{"formula": "amorphous-phase InGaZnO4", "case": "O atom (of those within 4 Å) whose 1s level changes most at an O vacancy holding one H (charge -1; with two electrons trapped on metals)", "xc": "r2SCAN ΔSCF", "remark": "not checked against measurements; a learned potential made the glass; without the cell's charged background, about 0.2 eV higher per unit of positive charge; some sites may ionize in a larger cell; some sites aren't minima in HSE06; some sites include a lasting rearrangement of the glass; most sites are probably less stable than at charge +1", "core-level O 1s binding-energy shift (relative to its element's mean in the defect-free film, mean over the 5 sites where it's bonded to 2 In, 1 Ga and 1 Zn) [eV]": 0.25, "core-level O 1s binding-energy shift (relative to its element's mean in the defect-free film, mean over the 3 sites where it's bonded to 1 In, 1 Ga and 1 Zn) [eV]": -0.52, "core-level O 1s binding-energy shift (relative to its element's mean in the defect-free film, mean over the 5 sites where it's bonded to 1 In and 3 Zn) [eV]": -0.81}